{"formula": "In₆TeS₅", "case": "2D sheet, uniaxial ε = -0.75% along the shortest lattice translation", "xc": "PBEsol", "avg. NN distance r_NN [Å]": 2.539, "geometric thickness (center to center of the outermost atoms) [Å]": 5.515, "min. S–1NN distance [Å]": 2.505, "maximum distance from S to its first-shell neighbors [Å]": 2.529, "resulting in-plane strain in the transverse direction [%]": 0.223}